Computed values

Mo3 S8 Sn1 [P$\bar{6}$m2, hexagonal]
functional: PBE+D3(BJ)
heat of formation: -0.73 eV per atom

As3 Se1 Zr2 [P4mm, tetragonal]
functional: PBE
heat of formation: -0.95 eV per atom

Al3 Ir1 [Pmm2, orthorhombic]
functional: PBEsol
heat of formation: -0.44 eV per atom

Sn3N4 [I-43d]
functional: PBE
heat of formation: 0.29 eV per atom

S2 Se8 Sn5 [P$\bar{3}$m1, trigonal]
functional: PBE+D3(BJ)
heat of formation: -0.40 eV per atom

Co2 Cu1 Pt1 [Cm, monoclinic]
functional: r2SCAN
remark: doubtful: it includes the strain energy of another functional's geometry
heat of formation: 0.00 eV per atom

Mg3CdZn4O8 [Pm]
functional: PBEsol
remark: doubtful: it includes the strain energy of another functional's geometry
heat of formation: -1.92 eV per atom

Al1 As1 Ga1 Sb1 [R3m, rhombohedral]
functional: LDA
heat of formation: -0.24 eV per atom